Crystal, Space group, Case, Method, Remark, Result, measured
WCs2O2F4, C2/m, -, HSE06, -, theoretical maximum gap around the Fermi energy 4.168 eV; theoretical HOMO-LUMO energy gap ΔE_HL 4.168 eV, -
Sn6SiO8, I-4m2, -, vdW-DF2, -, theoretical maximum gap around the Fermi energy 1.633 eV; theoretical HOMO-LUMO energy gap ΔE_HL 1.633 eV, -
MgHg3ZnTe5, Cm, "I substituting for Te (site 3 of 5), 1 in 15", HSE06, -, theoretical maximum gap around the Fermi energy 0.358 eV; theoretical HOMO-LUMO energy gap ΔE_HL 0.000 eV, -
CdCN2, R-3m, "Au substituting for Cd, 1 in 8", HSE06, doubtful, theoretical maximum gap around the Fermi energy 1.162 eV, -
BiCa2SbO6, R-3, "Sn at the Sb position (SnSb), 1 in 4", HSE06, -, theoretical maximum gap around the Fermi energy 3.142 eV; theoretical HOMO-LUMO energy gap ΔE_HL 0.000 eV, -
Al2Zn3O6, R3m, "neutral Zn monovacancy (VZn) (site 2 of 3), 44-atom cell", DD-RSH-CAM, doubtful, theoretical maximum gap around the Fermi energy 2.414 eV, -
Bi2Se3O10, C2/c, "As at the Se position (AsSe) (3-fold site), 1 in 6", DD-RSH-CAM, doubtful, theoretical maximum gap around the Fermi energy 3.640 eV, -
Cd5Hg3Se2Te6, Pmm2, -, r²SCAN, -, theoretical maximum gap around the Fermi energy 0.279 eV; theoretical HOMO-LUMO energy gap ΔE_HL 0.279 eV, -
CuSrTeF, P4/nmm, -, HSE06, -, theoretical maximum gap around the Fermi energy 2.559 eV; theoretical HOMO-LUMO energy gap ΔE_HL 2.559 eV, -
MnCu2SiSe4, I-42m, -, r2SCAN+rVV10, -, theoretical maximum gap around the Fermi energy 0.871 eV; theoretical HOMO-LUMO energy gap ΔE_HL 0.871 eV, -
calcium pyroniobate, Fd-3m, "Sc at the Nb position (ScNb), 1 in 8", RS-DDH, "doubtful: the moment doesn't fit the electron count, so bands are partly filled on this k-mesh", theoretical maximum gap around the Fermi energy 3.391 eV; theoretical HOMO-LUMO energy gap ΔE_HL 0.000 eV; total spin moment per cell 1 μ_B; highest spin moment of any atom 0.455 μ_B, undoped Ca2Nb2O7 (phase not stated): band gap 4.3 eV (powder)
Fe4YP11Se, Cm, -, HSE06, -, theoretical maximum gap around the Fermi energy 0.323 eV; theoretical HOMO-LUMO energy gap ΔE_HL 0.323 eV, -